Simulation summary

Q: What does r2SCAN+rVV10 give for the (11-20) surface plane of hexagonal Co3Ge2 [P-6m2, No. 187] (7.8 Å thick layer) (remark: doubtful)?
A: The E_vac − EF is 4.9 eV.

Q: What does LDA give for the (11-20) surface plane of hexagonal ScCu2N2I [P-6m2, No. 187] (9.7 Å thick layer)?
A: The E_vac − EF is 4.8 eV.

Q: What does GGA-PBE give for the (110) surface plane of CsCl-type NiMn (6.1 Å thick layer)?
A: The E_vac − EF is 4.4 eV.

Q: What does GGA-PBEsol give for the (11-20) surface plane of rhombohedral Ag2Al5 [R-3m, No. 166] (5.7 Å thick layer)?
A: The E_vac − EF is 4.2 eV.